- rhombohedral Cd$_4$ZnS$_5$ (space group R3m), S on the Zn site: r²SCAN with HSE06 band edges unpaired electron number in the q = +2 state 0.00, unpaired electron number in the q = +1 state 1, unpaired electron number in the q = 0 state 0.00, unpaired electron number in the q = -1 state 1, unpaired electron number in the q = -2 state 0.00
- BaSi2O5 (space group C2/c), Al on Si's site, site 8f at 0.24 0.38 0.18, in the growth that favours it most: r²SCAN with HSE06 band edges E$_{form}$ at the VBM (q = +1) 2.48 eV, E$_{form}$ at the VBM (q = 0) 2.27 eV, E$_{form}$ at the VBM (q = -1) 3.94 eV
- sapphire (alumina), pair made of Ga on the Al site and an O interstitial: DFT-r2SCAN (remark: some electrons of Ga_Al–O_i(-4) may be the host's own; Ga_Al–O_i(-4) may not be converged) transition level (4-/2-) above E$_v$ 6.82 eV
- hexagonal Ba$_3$N (space group P6$_3$/mcm), (21-30) slab, Ba termination above Ba, Ba and 2 N: r²SCAN+rVV10 surface formation energy 0.30 J/m²
- GaAs (gallium arsenide), migration of the P$_{\mathrm{As}}$–V$_{\mathrm{As}}$ pair, -1 charge state: DFT-HSE06 energy barrier for three-dimensional migration 2.39 eV, maximum saddle-point energy of jumps in which the solute moves 2.39 eV
- orthorhombic Ta$_3$N$_5$ (tantalum(V) nitride) (space group Cmcm), Mo on the Ta site, site 8f at 0 0.13 0.56, in equilibrium with the phases into which the crystal would decompose: r²SCAN with HSE06 band edges E$_{form}$ at the VBM (q = +1) -0.41 eV, E$_{form}$ at the VBM (q = 0) 1.37 eV, E$_{form}$ at the VBM (q = -1) 3.37 eV, E$_{form}$ at the VBM (q = -2) 5.78 eV, E$_{form}$ at the VBM (q = -3) 8.07 eV
- triclinic SrV$_{13}$O$_{18}$ (space group P1), neutral vanadium vacancy, site 1a at 0.92 0.81 0.49, V-rich: r²SCAN+U ΔM$_{tot}$ 1 μ_B
- orthorhombic Pb$_3$ZrTi$_2$O$_9$ (space group Pmm2), Eu on the Pb site, site 1a at 0 0 0, in the growth that favours it most: r²SCAN with HSE06 band edges E$_{form}$ (E$_F$ at midgap) 0.11 eV
- AgBiP2S6 (space group P-1), (10-1) surface, ending in S over S, S, S and AgBi: r²SCAN+rVV10 S surface-atom displacement along the outward normal, referenced to the slab center -0.06 Å
- tetragonal BaLa$_2$PdO$_5$ (space group P4/mbm), Mg on the La site, in the growth that favours it most: r²SCAN with HSE06 band edges (remark: further charges may be stable) E$_{form}$ (E$_F$ at midgap) 0.86 eV
- Ba$_4$Cu$_3$Ge$_{20}$ clathrate, (110) slab, half a plane of BaCu termination above Ge: DFT-r2SCAN surface formation energy 0.79 J/m²
- C11b Hf$_2$Cu, (001) slab, half a plane of Cu termination above Hf: DFT-r2SCAN average surface stress (f$_{xx}$ + f$_{yy}$)/2 (positive in tension) 1.2 N/m
- Li2SnTeO6 (space group Pnn2), (010) surface, ending in O over 2 O, from the bulk band edges: DFT-HSE06 valence band maximum below the vacuum level 8.96 eV
- monoclinic Ca$_2$HfZrO$_6$ (space group P2$_1$/c), Er on the Ca site: r²SCAN with HSE06 band edges (remark: further charges may be stable) ZPL (h⁺ capture at q = 0) 5.50 eV, d$_{FC}$ (hole capture, initial charge state 0) 0.87 eV, average vibrational quantum for hole capture by a center of charge 0 79 meV, lower bound to the Huang-Rhys S factor for hole capture at a centre in charge state 0 11.0, classical activation barrier to radiationless hole capture at a centre of charge 0 6.20 eV, PL band maximum ħω_max for radiative capture of a VBM hole in charge state 0 4.64 eV
- pyrochlore lutetium stannate, Ce on the Lu site: r²SCAN with HSE06 band edges (remark: further charges may be stable) FWHM at 300 K of the luminescence from hole capture by a centre of charge 0 0.61 eV
- cubic barium fluoride, interstitial Cu atom: r²SCAN with HSE06 band edges double donor level (+/2+) above E$_v$ 3.04 eV, double donor level (+/2+) below E$_c$ 5.73 eV, donor level (0/+) above E$_v$ 6.10 eV, donor level (0/+) below E$_c$ 2.67 eV, acceptor level (-/0) above E$_v$ 6.53 eV, acceptor level (-/0) below E$_c$ 2.24 eV